Crystal  Symmetry  System  Method  Volume per atom [Å^3/atom]
Ruddlesden-Popper Fe2O6Sr3  I4/mmm  -1.2% (110) biaxial strain  DFT (PBE)  13.7